{"compound": "ZrMoCN", "space_group": "P3", "system": "neutral Mo-on-Zr antisite (3-fold site), 36-atom cell", "method": "PBEsol", "density of states within about 0.4 eV of the Fermi level [states/eV per atom]": 0.404}